First-principles data

Q: What does r2SCAN+rVV10 give for the band of the antisymmetric Si-N stretch of NH bonded to two Si (one mode per cell) at the reacting site after the step N-H* + Si(nPr)Cl3 → N-Si(nPr)Cl2* + HCl on β-Si3N4(0001) covered with NH2 (6.0 nm⁻²) and NH (6.0 nm⁻²) (1.5 nm² cell) (remark: such values missed their lab check in r2SCAN+rVV10; the product may have lower forms)?
A: The ν̃_harm is 1023 cm-1.